We ran DFT-PBEsol on Pd on Ag's site at the 1/2⟨110⟩ edge dislocation in Ag [Fm-3m] (Burgers vector 1/2⟨110⟩, line along ⟨112⟩, glide plane (111), one defect per 9.9 Å of line) and found that its Pd nearest-neighbour distance at the dislocation core is 2.76 Å, its net charge of Pd at the dislocation core from Löwdin population analysis is -0.19 e, its distance r from the core center, most stable site is 6.4 Å and its excess Voronoi volume of the lowest-energy site, evaluated in the undecorated dislocation core is -2.1 %.